DFT results

orthorhombic V5SiC2 (space group Immm) by DFT (r2SCAN) => shear modulus μ 109 GPa, tensile modulus 284 GPa
rhombohedral NaBiSe2 (sodium bismuth selenide) (space group R-3m) by r²SCAN+rVV10 => shear modulus μ 25 GPa, tensile modulus 63 GPa